Compound	Symmetry	Theory	Remark	Density of states within about 0.4 eV of the Fermi level [states/eV per atom]	Spin polarisation near the Fermi level [%]
Co3MnLi4O8	R-3m	optB86b-vdW+U	doubtful: the average over energy may be far from the value at the Fermi level itself, and can even change the other way	0.380	-10.08